First-principles data

tetragonal CaNiAgGe₂ (I4̄m2) was studied in r2SCAN, where its real part of the dielectric function at 633 nm equals 0.37 and its absorptive part ε2 of the complex permittivity for 633 nm light equals 8.7.
Within r2SCAN, orthorhombic Ca₃Pd₄Ge₄ (Immm) is found to have a real part of the dielectric function at 633 nm of -7.4 and an absorptive part ε2 of the complex permittivity for 633 nm light of 9.7.
trigonal Sr₃Au₄Zn₂Al₂ (P3̄m1) was studied in r2SCAN, where its real part of the dielectric function at 633 nm equals -6.6 and its absorptive part ε2 of the complex permittivity for 633 nm light equals 14.
Within r2SCAN+rVV10, VTcSe4 (Cm) is found to have a real part of the dielectric function at 633 nm of 12 and an absorptive part ε2 of the complex permittivity for 633 nm light of 8.3.
tetragonal La₂YIn (I4/mmm) was studied in r2SCAN, where its real part of the dielectric function at 633 nm equals -6.6 and its absorptive part ε2 of the complex permittivity for 633 nm light equals 23.
monoclinic Th₂Ni₂Te (C2/m) was studied in r2SCAN, where its real part of the dielectric function at 633 nm equals 8.9 and its absorptive part ε2 of the complex permittivity for 633 nm light equals 13.
orthorhombic Sc₂ZrRu (Immm) was studied in r2SCAN, where its real part of the dielectric function at 633 nm equals 2.5 and its absorptive part ε2 of the complex permittivity for 633 nm light equals 23.
Ba4Pt2Au5 (P2/m) was studied in r2SCAN, where its real part of the dielectric function at 633 nm equals 1.6 and its absorptive part ε2 of the complex permittivity for 633 nm light equals 11.
tetragonal Sc₂Ru₅ZnB₂ (P4/mbm) was studied in r2SCAN, where its real part of the dielectric function at 633 nm equals -3.2 and its absorptive part ε2 of the complex permittivity for 633 nm light equals 14.
tetragonal Pd₈Al (I4/mmm) was studied in r2SCAN, where its real part of the dielectric function at 633 nm equals -14 and its absorptive part ε2 of the complex permittivity for 633 nm light equals 18.
Within r2SCAN, tetragonal YTaIr₂Al (I4̄m2) is found to have a real part of the dielectric function at 633 nm of 3.8 and an absorptive part ε2 of the complex permittivity for 633 nm light of 15.
Sc2MgZnGa2 (P-6m2) was studied in r2SCAN, where its real part of the dielectric function at 633 nm equals 0.00 and its absorptive part ε2 of the complex permittivity for 633 nm light equals 16.